Calculated properties

When a shorted capacitor of polar (Pca21) Hf0.5Zr0.5O2 (111) between Pt(111) electrodes (6 cation planes thick, ordered alloy, fcc Pt strained to fit the film, abrupt single-domain model, polarization counted from cubic fluorite, with 1/2 O removed for each outermost cation at its top interface, polarized toward the top interface, at the interface that the polarization points toward) is calculated with r²SCAN+rVV10 (remark: not checked against measurements; an electrode reconstructed), the interlayer spacing between the last cation layer of the film and the first electrode layer is 2.43 Å, the out-of-plane buckling of the electrode's atomic layer adjacent to the film is 0.51 Å, the Bader charge per unit area of the electrode half nearer the interface is -5.73 e/nm², the average Bader charge of the film's outermost O atoms is -1.28 e and the greatest out-of-plane protrusion of the film's O atoms past its interfacial cation layer is 0.21 Å.
When an orthorhombic (Pca2_1) Hf$_{0.5}$Zr$_{0.5}$O$_{2}$(001) ferroelectric capacitor with O-terminated IrO$_{2}$(100) electrodes at zero bias (6 cation planes thick, ordered alloy, rutile IrO2 strained to fit the film, abrupt single-domain model, polarization counted from cubic fluorite, polarity named as it started, at the interface that the polarization points away from) is calculated with r²SCAN+rVV10 (remark: not checked against measurements; the film distorted out of its phase; the film reconstructed here), the interlayer spacing between the last cation layer of the film and the first electrode layer is 1.65 Å, the out-of-plane buckling of the electrode's atomic layer adjacent to the film is 0.35 Å, the Bader charge per unit area of the electrode half nearer the interface is -1.19 e/nm², the average Bader charge of the film's outermost O atoms is -1.10 e and the greatest out-of-plane protrusion of the film's O atoms past its interfacial cation layer is 1.44 Å.